Calculated properties

| compound | system | theory | remark | result |
|---|---|---|---|---|
| Cr at the (213̄1) twin boundary in hcp Ru | solute concentration at the boundary of 1 atom/0.93 nm² | r2SCAN | not checked against measurements; the host has moments that may be an artifact | energy change on moving the solute from a substitutional site in bulk Ru to the free-surface site where cleavage leaves it -0.44 eV |
| S-segregated Ru(0001)/wz-AlN(0001̄) coincidence interface, N-terminated | area per solute 0.76 nm², supercell with 4:3 surface cells, rotation angle 30°, in-plane strains in AlN of 0.5% and 0.5% | r2SCAN | not checked against measurements; an idealized interface, with no sites tried inside the AlN; includes a transfer of charge that parted faces wouldn't have | free-surface segregation energy, solute on the AlN fracture surface, referenced to a substitutional site in bulk ruthenium (negative if bound) -2.95 eV |
| manganese at the coincidence-lattice interface between the (0001) face of Ru and the (001) face of TiN | area per solute 1.01 nm², supercell with 16:11 surface cells, rotation angle 4.3°, in-plane strains in TiN of 3.1% and -0.2% | r2SCAN | not checked against measurements; an idealized interface, with no sites tried inside the TiN | free-surface segregation energy, solute on the TiN fracture surface, referenced to a substitutional site in bulk ruthenium (negative if bound) 1.82 eV |